{"compound": "VMg3S4(0001) surface", "space_group": "P6_3/mmc", "method": "r2SCAN+rVV10", "remark": "may be polar", "specific surface energy [J/m2]": 1.57}
{"compound": "OsCoRe3", "space_group": "Amm2", "method": "r²SCAN", "shear modulus G [GPa]": 185, "Young's modulus [GPa]": 474}
{"compound": "Bi28Sn11Sr28Rb4", "space_group": "P23", "method": "HSE06", "calculated band gap [eV]": 0.75}
{"compound": "Cd3Mg5Ag2Br18", "space_group": "P321", "system": "temperature: 300", "method": "PET-OMAD, anharmonic (SCPH), on a structure that the potential relaxed and DFT didn't", "minimum static SCPH frequency in the supercell at 300 K with a machine-learning interatomic potential [cm⁻¹]": 15, "lowest cell-doubling ω_static (SCPH, 300 K, MLIP) [cm⁻¹]": 15, "static frequency of the lowest Γ-point optical phonon, if polar, at 300 K from SCPH with a machine-learned potential [cm⁻¹]": 29, "anharmonicity measure σ including zero-point motion at 300 K from SCPH with a machine-learned potential": 0.36, "vibrational free energy at 300 K from SCPH with a machine-learned potential [meV atom⁻¹]": -54.7, "lowest temperature of dynamical stability from SCPH with an MLIP [K]": 0.0}
{"compound": "InCo2P", "space_group": "Pmmn", "method": "PBEsol", "shear modulus G [GPa]": 78, "Young's modulus [GPa]": 201}
{"compound": "CsCu3Se3", "space_group": "P63/mcm", "method": "r2SCAN+rVV10", "width of the transparency window above the lowest plasmon [eV]": 1.32, "hyperbolic bandwidth [eV]": 1.23, "C*_ab": 56, "L* value": 57, "CIE a*": 8, "b*": 56}
{"compound": "ZrScCN", "space_group": "R3m", "method": "r²SCAN", "cell volume per atom [Å3/atom]": 12.4}
{"compound": "Mn2CoPd", "space_group": "Fm-3m", "method": "r²SCAN", "K_0 [GPa]": 153}